First-principles data

Crystal, Symmetry, System, Theory, ε_zz (z normal to the (0001) plane) [%]
TiMoSe2Te2, P-6m2, under biaxial strain of -1.6% in the (0001) plane, PBE+D3(BJ), 1.016
GaAlN2, P3m1, +1% biaxial strain in the (0001) plane, PBE, -0.477
Hf2ZrS3Se3, P3m1, under biaxial strain of -0.75% in the (0001) plane, r2SCAN+D3(BJ), 0.307
Y2Sc5N7 (yttrium scandium nitride), R-3m, under biaxial strain of +3% in the (0001) plane, LDA, -1.526
wurtzite indium(III) antimonide, -, under biaxial strain of -1.6% in the (0001) plane, PBE, 0.808
Na5Cl4Br, R-3m, under biaxial strain of +2.4% in the (0001) plane, PBEsol, -2.153
Ga8Se5S3, P3m1, +0.5% biaxial strain in the (0001) plane, r2SCAN+D3(BJ), -0.262
Ni7Si4 (nickel silicide), P-6m2, under biaxial strain of +1.5% in the (0001) plane, PBEsol, -0.841
Al5PAs4, R3m, under biaxial strain of +0.5% in the (0001) plane, PBEsol, -0.270
K2ClBr, R-3m, under biaxial strain of -0.5% in the (0001) plane, r2SCAN, 0.537
Ti3Ta2Nb3C4 (titanium tantalum niobium carbide), P3m1, under biaxial strain of +2.4% in the (0001) plane, r2SCAN, -1.061
In3Ga3Al2As8 (indium gallium aluminum arsenide), P3m1, under biaxial strain of +2.4% in the (0001) plane, PBE, -1.051
Hf2SSe3, P3m1, under biaxial strain of -1.5% in the (0001) plane, PBE+D3(BJ), 0.554
D019 yttrium trialuminide, -, under biaxial strain of -3.6% in the (0001) plane, PBEsol, 3.331
MgB2ZrO6, R-3, under biaxial strain of -2.25% in the (0001) plane, PBEsol, 2.151
GeBiGaTe4, R3m, -2% biaxial strain in the (0001) plane, rev-vdW-DF2, 2.324
In3GaSe4 (indium gallium selenide), P3m1, under biaxial strain of -2% in the (0001) plane, PBE+D3(BJ), 1.174
Sn5SSe4, R-3m, under biaxial strain of -1% in the (0001) plane, PBEsol, 1.117
beta-Nb2N, P-31m, -2.4% biaxial strain in the (0001) plane, LDA, 2.186
Cd2SSe, P3m1, under biaxial strain of -1.5% in the (0001) plane, PBEsol, 1.376
SrMg3 intermetallic, P63/mmc, under biaxial strain of +0.75% in the (0001) plane, r2SCAN, -0.427
Zn2SSe, P3m1, -3.6% biaxial strain in the (0001) plane, PBEsol, 2.394
lithium niobite (LiNbO2), -, under biaxial strain of +2% in the (0001) plane, PBEsol, -0.665
InAlO3 (indium aluminum oxide), R3c, under biaxial strain of +2% in the (0001) plane, PBEsol, -1.421
Cu2Al3 intermetallic, P-3m1, under biaxial strain of +1.6% in the (0001) plane, PBE, -0.643
Sc2RuBiO6 (scandium ruthenium bismuth oxide), R3, under biaxial strain of -0.75% in the (0001) plane, PBE, 1.007
Si2GeSn, R3m, under biaxial strain of -1.2% in the (0001) plane, PBEsol, 0.590
Ni4GeSi3, R3, under biaxial strain of -3% in the (0001) plane, PBEsol, 3.594
ilmenite nickel titanium oxide, R-3, under biaxial strain of -2.4% in the (0001) plane, PBE, 2.242
Y2ScInN4 (yttrium scandium indium nitride), R3m, under biaxial strain of -1.2% in the (0001) plane, PBE, 0.621
α-Ta2C, P-3m1, -1.2% biaxial strain in the (0001) plane, PBEsol, 0.707
MoSeTe, P3m1, under biaxial strain of +1.5% in the (0001) plane, PBE+D3(BJ), -0.635